{"compound": "Ga3CuSr", "space_group": "I4mm", "method": "DFT (r2SCAN)", "worst-axis ρ0λ [×10⁻¹⁶ Ω m²]": 15.4}
{"compound": "MnInO3", "space_group": "P21/m", "method": "hybrid DFT (HSE06)", "calculated Eg (direct) [eV]": 3.28}